First-principles data

a Ga dangling bond (backed by three N) with Si in place of the Ga near the interface of Si3N4 on the polar faces of GaN (0.6 Å deep in GaN, interface 1, Ga-face (0001) GaN/Si₃N₄) was studied in HISS (remark: one site in one model; shallow levels aren't counted; the defect moves or rebonds away from this site; a nearby site is lower; its depth differs with its charge), where its energetically favoured charge state with E_F at the top of the GaN valence band equals 2 e and its stable charge state at the CBM of GaN equals 0.00 e.